* methylated a-SiO₂ slab modeling SiOCH, bearing 2.8 Si-CH₃ groups and 1.4 OH groups per nm², reaction O-H* + Ru(tmm)(CO)3 → O-Ru(CO)3(tmm·H)* (Ru(tmm)(CO)3 = tricarbonyl(trimethylenemethane)ruthenium) at a full inhibitor layer of butyltrihydroxysilane (bound by Si(nBu)(OH)3 → SiC4H11O3* + H*; 2.8 per nm²), A = 1.45 nm², P = 10 Pa: transition-state theory on HSE06-D3(BJ)//r2SCAN+rVV10 (remark: not checked against measurements; from a constrained structure, not a true saddle; one patch of a glass that a learned potential made; the product can fall back, so it assumes a further step that takes 1 s; the slab may have a lower form; the true top may be higher; with estimated vibrations) log10 of the site-normalised net rate (s⁻¹) at 150 °C, parallel reactions not considered -26.9, log10 of the site-normalised net rate (s⁻¹) at 250 °C, parallel reactions not considered -24.4, log10 of the site-normalised net rate (s⁻¹) at 350 °C, parallel reactions not considered -22.7